Computed values

Q: What does CCSD(T)//ωB97X-D3(BJ) give for the gas-phase dissociative electron attachment e⁻ + ScEt3 → ScEt2⁻ + C2H5 (remark: not checked against measurements; spin-contaminated)?
A: The thermodynamic energy threshold E$_{thr}$ at 0 K is 2.11 eV.

Q: What does ωB97M-V//ωB97X-D3(BJ) give for the formation of [SbH$_{2}$]⁻ together with rearranged [NiPr$_{2}$]⁺ by electron impact on SbH$_{2}$(NiPr$_{2}$)(g) (remark: not checked against measurements)?
A: The thermodynamic energy threshold E$_{thr}$ at 0 K is 5.23 eV.

Task: estimate the CCSD(T)//ωB97X-D3(BJ) result for the ZrCl$_{2}$(O$_{2}$CH)⁻ + Cl dissociation channel of electron attachment to an isolated ZrCl$_{3}$(O$_{2}$CH) molecule (remark: not checked against measurements; a ground state's spin is unsure).
Answer: thermodynamic energy threshold E$_{thr}$ at 0 K 3.58 eV

Task: estimate the PBE0-D3(BJ)//ωB97X-D3(BJ) result for the gas-phase dissociative electron attachment e⁻ + NbCl4(OSiMe3) → NbCl4⁻ + OSiMe3 (remark: not checked against measurements).
Answer: thermodynamic energy threshold E$_{thr}$ at 0 K 1.42 eV

Q: What does r²SCAN-D4//ωB97X-D3(BJ) give for the gas-phase dissociative ionization e⁻ + Sb(OH)(OiPr)2 → Sb(OiPr)2 + OH⁺ + 2 e⁻ (remark: not checked against measurements)?
A: The thermodynamic energy threshold E$_{thr}$ at 0 K is 16.74 eV.

Q: What does PBE0-D3(BJ)//ωB97X-D3(BJ) give for the gas-phase dissociative ionization e⁻ + ZrH(vinyl)3 → ZrH(vinyl)2⁺ + C2H3 + 2 e⁻ (remark: not checked against measurements)?
A: The thermodynamic energy threshold E$_{thr}$ at 0 K is 9.54 eV.

Task: estimate the PBE0-D3(BJ)//ωB97X-D3(BJ) result for the gas-phase dissociative electron attachment e⁻ + VH(NHMe)3 → V(NHMe)3 + H⁻ (remark: not checked against measurements).
Answer: thermodynamic energy threshold E$_{thr}$ at 0 K 1.74 eV

Task: estimate the CCSD(T)//ωB97X-D3(BJ) result for the gas-phase dissociative ionization e⁻ + SiCl4(NHMe2) → SiCl3(NHMe2)⁺ + Cl + 2 e⁻ (remark: not checked against measurements).
Answer: thermodynamic energy threshold E$_{thr}$ at 0 K 9.14 eV

Task: estimate the ωB97M-V//ωB97X-D3(BJ) result for the gas-phase dissociative ionization e⁻ + SnCl3(hfac) → SnCl3⁺ + hfac + 2 e⁻ (hfac: hexafluoroacetylacetonato) (remark: not checked against measurements).
Answer: thermodynamic energy threshold E$_{thr}$ at 0 K 11.70 eV

Task: estimate the B2GP-PLYP-D3(BJ)//ωB97X-D3(BJ) result for the gas-phase dissociative ionization e⁻ + BH(iPr)2 → BH(iPr) + iPr⁺ + 2 e⁻ (remark: not checked against measurements).
Answer: thermodynamic energy threshold E$_{thr}$ at 0 K 11.39 eV

Task: estimate the ωB97M-V//ωB97X-D3(BJ) result for the gas-phase ion-pair formation e⁻ + MnCp(CO)2(PH3) → MnCp(CO)(PH3)⁻ + CO⁺ + e⁻ (remark: not checked against measurements; the double hybrid and the other functionals disagree).
Answer: thermodynamic energy threshold E$_{thr}$ at 0 K 15.43 eV

Task: estimate the CCSD(T)//ωB97X-D3(BJ) result for the SnCl$_{2}$(NSi$_{2}$H$_{6}$)⁻ + Cl dissociation channel of electron attachment to an isolated SnCl$_{3}$(NSi$_{2}$H$_{6}$) molecule (remark: not checked against measurements).
Answer: thermodynamic energy threshold E$_{thr}$ at 0 K -0.29 eV

Q: What does ωB97M-V//ωB97X-D3(BJ) give for the gas-phase dissociative electron attachment e⁻ + Mg(EtCp)F → Mg(EtCp)⁻ + F (remark: not checked against measurements)?
A: The thermodynamic energy threshold E$_{thr}$ at 0 K is 5.01 eV.

Task: estimate the B2GP-PLYP-D3(BJ)//ωB97X-D3(BJ) result for the gas-phase ion-pair formation e⁻ + SbMe2(NHtBu) → SbMe2⁻ + NHtBu⁺ (rearranged) + e⁻ (remark: not checked against measurements).
Answer: thermodynamic energy threshold E$_{thr}$ at 0 K 6.68 eV

Task: estimate the B2GP-PLYP-D3(BJ)//ωB97X-D3(BJ) result for the gas-phase dissociative ionization e⁻ + ScCl2(NHtBu) → ScCl(NHtBu) + Cl⁺ + 2 e⁻ (remark: not checked against measurements).
Answer: thermodynamic energy threshold E$_{thr}$ at 0 K 18.32 eV

Task: estimate the B2GP-PLYP-D3(BJ)//ωB97X-D3(BJ) result for the gas-phase dissociative electron attachment e⁻ + SbCl2(NHtBu) → SbCl(NHtBu) + Cl⁻ (remark: not checked against measurements).
Answer: thermodynamic energy threshold E$_{thr}$ at 0 K -0.04 eV

Q: What does CCSD(T)//ωB97X-D3(BJ) give for inelastic electron scattering off gas-phase AlCl3(tetrahydrofuran) yielding the ion pair AlCl2(tetrahydrofuran)⁺ + Cl⁻ (thf: tetrahydrofuran) (remark: not checked against measurements)?
A: The thermodynamic energy threshold E$_{thr}$ at 0 K is 7.48 eV.

Q: What does CCSD(T)//ωB97X-D3(BJ) give for the fragmentation of an isolated Ni(O$_{2}$CH)$_{2}$ molecule into Ni(O$_{2}$CH)⁻ and O$_{2}$CH upon electron attachment (remark: not checked against measurements; a ground state's spin is unsure)?
A: The thermodynamic energy threshold E$_{thr}$ at 0 K is 3.75 eV.

Q: What does r²SCAN-D4//ωB97X-D3(BJ) give for the gas-phase dissociative ionization e⁻ + MnCp(CO)(N2) → MnCp(N2) + CO⁺ + 2 e⁻ (remark: not checked against measurements; a ground state's spin is unsure)?
A: The thermodynamic energy threshold E$_{thr}$ at 0 K is 15.42 eV.

Task: estimate the PBE0-D3(BJ)//ωB97X-D3(BJ) result for the gas-phase dissociative ionization e⁻ + Nb(O)H(OiPr)2 → NbO(OiPr)2⁺ + H + 2 e⁻ (remark: not checked against measurements).
Answer: thermodynamic energy threshold E$_{thr}$ at 0 K 9.87 eV

Task: estimate the PBE0-D3(BJ)//ωB97X-D3(BJ) result for the gas-phase dissociative ionization e⁻ + CoEt(CO)4 → Co(CO)4 + C2H5⁺ + 2 e⁻ (remark: not checked against measurements; the double hybrid and the other functionals disagree).
Answer: thermodynamic energy threshold E$_{thr}$ at 0 K 9.57 eV

Q: What does PBE0-D3(BJ)//ωB97X-D3(BJ) give for the gas-phase dissociative electron attachment e⁻ + Cr(CO)4(NMe3) → Cr(CO)4⁻ + NMe3 (remark: not checked against measurements)?
A: The thermodynamic energy threshold E$_{thr}$ at 0 K is -0.32 eV.

Q: What does r²SCAN-D4//ωB97X-D3(BJ) give for the gas-phase dissociative ionization Pd(NH$_{2}$)(hfac) + e⁻ → Pd(NH$_{2}$) + hfac⁺ (rearranged) + 2 e⁻ (hfac: hexafluoroacetylacetonato) (remark: not checked against measurements)?
A: The thermodynamic energy threshold E$_{thr}$ at 0 K is 13.55 eV.

Task: estimate the CCSD(T)//ωB97X-D3(BJ) result for the gas-phase dissociative ionization e⁻ + PCl2(NEt2) → PCl(NEt2) + Cl⁺ + 2 e⁻ (remark: not checked against measurements).
Answer: thermodynamic energy threshold E$_{thr}$ at 0 K 16.38 eV

Q: What does PBE0-D3(BJ)//ωB97X-D3(BJ) give for the gas-phase dissociative ionization e⁻ + Hf(vinyl)(NMe2)3 → Hf(vinyl)(NMe2)2 + NMe2⁺ (rearranged) + 2 e⁻ (remark: not checked against measurements)?
A: The thermodynamic energy threshold E$_{thr}$ at 0 K is 9.90 eV.

Q: What does ωB97M-V//ωB97X-D3(BJ) give for the gas-phase dissociative ionization e⁻ + BCl2(iPr-amd) → BCl2 + iPr-amd⁺ (rearranged) + 2 e⁻ (iPr-amd: N,N'-diisopropylacetamidinato) (remark: not checked against measurements)?
A: The thermodynamic energy threshold E$_{thr}$ at 0 K is 11.01 eV.

Q: What does CCSD(T)//ωB97X-D3(BJ) give for the gas-phase dissociative electron attachment e⁻ + ScCl2(NEtMe) → ScCl(NEtMe) + Cl⁻ (remark: not checked against measurements)?
A: The thermodynamic energy threshold E$_{thr}$ at 0 K is 1.90 eV.

Q: What does CCSD(T)//ωB97X-D3(BJ) give for the gas-phase EI fragmentation pathway Ni(CO)$_{2}$(N$_{2}$) + e⁻ → [Ni(CO)(N$_{2}$)]⁺ + CO + 2e⁻ (remark: not checked against measurements; a large triples correction)?
A: The thermodynamic energy threshold E$_{thr}$ at 0 K is 9.06 eV.

Task: estimate the CCSD(T)//ωB97X-D3(BJ) result for the gas-phase dissociative electron attachment e⁻ + GeCl2(NHMe2) → GeCl(NHMe2) + Cl⁻ (remark: not checked against measurements).
Answer: thermodynamic energy threshold E$_{thr}$ at 0 K 0.64 eV

Q: What does B2GP-PLYP-D3(BJ)//ωB97X-D3(BJ) give for the gas-phase ion-pair formation e⁻ + MnCp(CO)(SMe2) → MnCp(CO)⁻ + Me2S⁺ + e⁻ (remark: not checked against measurements; spin-contaminated)?
A: The thermodynamic energy threshold E$_{thr}$ at 0 K is 8.84 eV.

Q: What does CCSD(T)//ωB97X-D3(BJ) give for the gas-phase dissociative ionization e⁻ + triaz → (CH3)2CHNNNC(CH3)2 + H⁺ + 2 e⁻ (parent molecule: the neutral radical of the 1,3-diisopropyltriazenido ligand) (remark: not checked against measurements)?
A: The thermodynamic energy threshold E$_{thr}$ at 0 K is 15.05 eV.

Q: What does CCSD(T)//ωB97X-D3(BJ) give for the gas-phase dissociative ionization e⁻ + PtMe3(NH2) → PtMe3⁺ + NH2 + 2 e⁻ (remark: not checked against measurements)?
A: The thermodynamic energy threshold E$_{thr}$ at 0 K is 9.15 eV.